detailed balance with unit sticking on r²SCAN+rVV10//rev-vdW-DF2 run on Al(N(CH₃)₂)2F adsorbed on the Al/Ru-terminated RuAl(110) surface (remark: the same calculation in rev-vdW-DF2 missed its lab check on binding energies; the slab's lower magnetic state isn't used) finished: log10 of the thermal desorption rate constant k_des in s⁻¹ at 200 °C = -14.3, log10 of the thermal desorption rate constant k_des in s⁻¹ at 300 °C = -8.4, log10 of the thermal desorption rate constant k_des in s⁻¹ at 400 °C = -4.3
detailed balance with unit sticking on r²SCAN+rVV10//rev-vdW-DF2 run on CH3CHCHC(CH3)O adsorbed on Al-terminated Ni2Al3(10-11) (remark: the same calculation in rev-vdW-DF2 missed its lab check on binding energies) finished: log10 of the thermal desorption rate constant k_des in s⁻¹ at 200 °C = -16.8, log10 of the thermal desorption rate constant k_des in s⁻¹ at 300 °C = -10.6, log10 of the thermal desorption rate constant k_des in s⁻¹ at 400 °C = -6.2
detailed balance with unit sticking on optB88-vdW//rev-vdW-DF2 run on IrF₃/Ir(100) (remark: the same calculation in rev-vdW-DF2 missed its lab check on binding energies) finished: log10 of the thermal desorption rate constant k_des in s⁻¹ at 200 °C = -28.6, log10 of the thermal desorption rate constant k_des in s⁻¹ at 300 °C = -20.5, log10 of the thermal desorption rate constant k_des in s⁻¹ at 400 °C = -14.8
detailed balance with unit sticking on r²SCAN+rVV10//rev-vdW-DF2 run on C2H6 adsorbed on Al/Cu-terminated η2-CuAl(001) (axes b < c < a) (remark: the same calculation in rev-vdW-DF2 missed its lab check on binding energies) finished: log10 of the thermal desorption rate constant k_des in s⁻¹ at 200 °C = 11.5, log10 of the thermal desorption rate constant k_des in s⁻¹ at 300 °C = 11.8, log10 of the thermal desorption rate constant k_des in s⁻¹ at 400 °C = 12.0